PBEsol gives the (11-20) surface of HfMoN2 (space group P-6m2) (4.4 Å film) a mean nearest-neighbour (NN) spacing of 2.083 Å, a distance between the top and bottom atomic planes of the slab of 2.962 Å and a shortest interatomic contact of 2.020 Å. PBE predicts that TaWN2(1 0 0) (space group Imm2, #44) (thickness t = 7.3 Å) has a mean nearest-neighbour (NN) spacing of 2.132 Å, a distance between the top and bottom atomic planes of the slab of 5.678 Å and a shortest interatomic contact of 2.043 Å.